PBEsol ΔSCF on r2SCAN+rVV10 geometries run on bare Ir(111), surface Ir atom (bonded to H and 9 Ir; level with the adsorbate-free surface's top heavy atom; one of 2 alike) beside reacted dicobalt hexacarbonyl tert-butylacetylene (split into C10H9Co2O4 (on Ir), 2 × CO (on Ir) and H (on Ir)), coverage 0.63 per nm² (remark: its lab check passed, but had no case like this; other products may be lower) finished: Ir 4f7/2 BE (vs. EF, one-point calibration to experiment) = 60.35 eV, Ir 4f7/2 relative binding energy (substrate line set to zero) = -0.45 eV